{"compound": "ScPd2Pb (110) surface", "space_group": "Fm-3m, no. 225", "method": "r2SCAN", "surface energy σ [J/m^2]": 1.0}
{"compound": "BiInO3 (111) surface", "space_group": "C2/c, no. 15", "method": "r2SCAN", "surface energy σ [J/m^2]": 0.7}
{"compound": "Hf3VPd4Sn4 (210) surface", "space_group": "P-43m, no. 215", "method": "r2SCAN", "surface energy σ [J/m^2]": 1.7}
{"compound": "LaScCo2C2 (101) surface", "space_group": "P-4m2, no. 115", "system": "NSP calculation", "method": "PBEsol", "surface energy σ [J/m^2]": 1.7}
{"compound": "NaLi2B3C3 (100) surface", "space_group": "Pnma, no. 62", "method": "r2SCAN", "remark": "may be polar", "surface energy σ [J/m^2]": 1.7}
{"compound": "Tc2OBr2Cl4 (201) surface", "space_group": "C2/m, no. 12", "method": "r2SCAN+rVV10", "remark": "perhaps lowered by a distortion", "surface energy σ [J/m^2]": 0.2}
{"compound": "NaSbN2 (101) surface", "space_group": "I-42d, no. 122", "method": "r2SCAN", "surface energy σ [J/m^2]": 1.5}
{"compound": "Sc2Ti3Sb2S12", "space_group": "C2/m", "system": "(112) surface", "method": "r2SCAN+rVV10", "surface energy σ [J/m^2]": 0.5}
{"compound": "ZnSnSb2", "space_group": "I-42d", "system": "(116) surface", "method": "r2SCAN+rVV10", "surface energy σ [J/m^2]": 0.7}
{"compound": "TaMn", "space_group": "P4/nmm", "system": "(110) surface", "method": "r2SCAN", "surface energy σ [J/m^2]": 2.3}
{"compound": "Ti3MoMn6Al2 (11-20) surface", "space_group": "P3m1, no. 156", "method": "r2SCAN", "surface energy σ [J/m^2]": 2.0}
{"compound": "Zn3Fe2GeS8 (100) surface", "space_group": "Pc, no. 7", "method": "r2SCAN", "remark": "perhaps lowered by a distortion", "surface energy σ [J/m^2]": 0.6}
{"compound": "MgB13H11 (100) surface", "space_group": "C2/m, no. 12", "method": "r2SCAN", "remark": "may be polar", "surface energy σ [J/m^2]": 0.7}
{"compound": "Pd8Sb (411) surface", "space_group": "I4/mmm, no. 139", "method": "r2SCAN", "surface energy σ [J/m^2]": 1.5}
{"compound": "Hf2Mn3Al (01-15) surface", "space_group": "R-3m, no. 166", "method": "r2SCAN", "surface energy σ [J/m^2]": 2.0}
{"compound": "Sr4Ca4Ti3Ge5O24 (001) surface", "space_group": "I41/a, no. 88", "method": "r2SCAN", "surface energy σ [J/m^2]": 1.3}
{"compound": "Nb4V12BeB9 (100) surface", "space_group": "P4/mcc, no. 124", "method": "r2SCAN", "surface energy σ [J/m^2]": 3.5}
{"compound": "CuMn2Cr2VS8 (110) surface", "space_group": "Imm2, no. 44", "method": "r2SCAN", "surface energy σ [J/m^2]": 0.5}
{"compound": "AuCd (210) surface", "space_group": "P213, no. 198", "method": "r2SCAN", "surface energy σ [J/m^2]": 0.8}
{"compound": "InGaS3 (10-1) surface", "space_group": "Cc, no. 9", "method": "r2SCAN+rVV10", "surface energy σ [J/m^2]": 0.6}
{"compound": "LiCaAs", "space_group": "Pnma", "system": "(001) surface", "method": "r2SCAN", "surface energy σ [J/m^2]": 0.9}
{"compound": "La2Pd17 (01-12) surface", "space_group": "R-3m, no. 166", "method": "r2SCAN", "surface energy σ [J/m^2]": 1.6}
{"compound": "Cu7Ge8Sb5S24", "space_group": "P1", "system": "(101) surface", "method": "r2SCAN+rVV10", "remark": "may be polar", "surface energy σ [J/m^2]": 0.4}
{"compound": "Mg2V3Mo6N12", "space_group": "P-31m", "system": "(11-24) surface", "method": "PBEsol", "surface energy σ [J/m^2]": 2.1}
{"compound": "Ta5Ni2C5 (001) surface", "space_group": "I4/mmm, no. 139", "system": "NSP calculation", "method": "r2SCAN", "surface energy σ [J/m^2]": 1.6}
{"compound": "FeTe2 (201) surface", "space_group": "C2/m, no. 12", "method": "r2SCAN+rVV10", "surface energy σ [J/m^2]": 0.5}
{"compound": "KNdF4", "space_group": "Pnma", "system": "(101) surface", "method": "r2SCAN", "surface energy σ [J/m^2]": 0.6}
{"compound": "La2MoO6 (131) surface", "space_group": "Ccce, no. 68", "method": "r2SCAN", "surface energy σ [J/m^2]": 0.6}
{"compound": "KTlBiF6 (100) surface", "space_group": "P21/c, no. 14", "method": "r2SCAN", "surface energy σ [J/m^2]": 0.1}
{"compound": "Li2CdSnTe4", "space_group": "Pmn21", "system": "(120) surface", "method": "r2SCAN+rVV10", "surface energy σ [J/m^2]": 0.3}
{"compound": "TaMn2Fe6 (100) surface", "space_group": "Imm2, no. 44", "method": "r2SCAN", "surface energy σ [J/m^2]": 2.4}
{"compound": "Zr3O (021) surface", "space_group": "Cmc21, no. 36", "method": "PBEsol", "surface energy σ [J/m^2]": 1.9}